Simulation summary

formula, symmetry, functional, Eg (r2SCAN+SOC) [eV]
Y2HfS5, Cmcm, r2SCAN + spin-orbit coupling, 2.15
NaVN2, I-42d, r2SCAN + spin-orbit coupling, 1.75
Cs2BaPb2Se4, C2/m, r2SCAN + spin-orbit coupling, 1.23
KSbS3, P2_1, r2SCAN + spin-orbit coupling, 1.86
CdZnS2, R3m, r2SCAN + spin-orbit coupling, 1.81
Ba6AsN2Br3, C2/m, r2SCAN + spin-orbit coupling, 1.45
KSr2TaO5, Immm, r2SCAN + spin-orbit coupling, 3.81
LiCuO, I4/mmm, r2SCAN + spin-orbit coupling, 1.48